Computed values

| compound | space group | system | method | remark | A_iso(¹¹⁵In) [MHz] | ¹¹⁵In dipolar hyperfine coupling T (A∥ = A_iso + 2T) [MHz] |
|---|---|---|---|---|---|---|
| bixbyite In2O3 | Ia-3 | Ga on In's site, charge +1, spin 1/2, on the In site with 6 O at a mean 2.18 Å, about C1 symmetry, nucleus: In with 6 O at 2.12 to 2.32 Å, 4.85 Å from the atom with the most spin | PBEsol on HSE06 geometries | the isotropic part lacks core polarization | -74.5 | 2.51 |
| InGaZnO4 | P2/m | Si on Ga's site next to a vacancy of In, Ga and Zn ordered in rows, charge -1, spin 1/2, on the In site with 6 O at a mean 2.19 Å, about C1 symmetry, nucleus: In with 6 O at 2.09 to 2.25 Å, 2.24 Å from the atom with the most spin | PBEsol on HSE06 geometries | the isotropic part lacks core polarization | -80.7 | -1.73 |
| zinc-blende InP | - | point defect V_In, charge -1, spin 1, about C2v symmetry, nucleus: In with 4 P at 2.56 Å, 4.8 Å from the atom with the most spin, mean of 6 alike | HSE | a lower, rearranged state exists; the ground state is unsure; the isotropic part lacks core polarization | -6.93 | -0.19 |
| diamond cubic Si | Fd-3m | In on Si's site next to a vacancy of Si, charge -1, spin 1, about D3d symmetry, nucleus: In with 6 Si at 2.83 to 2.85 Å, part of the defect, 2.83 Å from the atom with the most spin | DD-PBE0 on HSE06 geometries | the isotropic part lacks core polarization | -255 | 2.34 |